Simulation summary

[PET-OMAD-S (machine-learned potential)] tetragonal ZnPt2Y (space group I4/mmm, tetragonal) (remark: without LO-TO splitting): maximum zone-center phonon frequency (no LO-TO splitting) = 215 cm⁻¹
[rVV10] monoclinic Sn3Ge3Se2Te4 (space group Cm, monoclinic), external pressure of 1.5 GPa (remark: without LO-TO splitting): maximum zone-center phonon frequency (no LO-TO splitting) = 161 cm⁻¹
[r2SCAN] monoclinic Ga3InNAs3 (space group Pm, monoclinic), (010)-plane biaxial strain: +3% (remark: without LO-TO splitting): maximum zone-center phonon frequency (no LO-TO splitting) = 509 cm⁻¹
[r2SCAN] trigonal AlBNP (space group P3m1, trigonal) (remark: without LO-TO splitting): maximum zone-center phonon frequency (no LO-TO splitting) = 834 cm⁻¹